Calculated properties

The nitrogen-nitrogen pair (N_i–N_i) in 2H-aluminum nitride (charge -1, spin 1/2, about C1 symmetry, nucleus: Al with 4 N at 1.82 to 1.90 Å, 4.18 Å from the atom with the most spin) was studied in hybrid DFT (HSE06) (remark: the isotropic part lacks core polarization), where its smallest-magnitude principal value of the ²⁷Al hyperfine tensor equals 4.97 MHz, its principal ²⁷Al hyperfine coupling of second-largest magnitude equals 5.15 MHz and its largest-magnitude principal value of the ²⁷Al hyperfine tensor equals 10.0 MHz.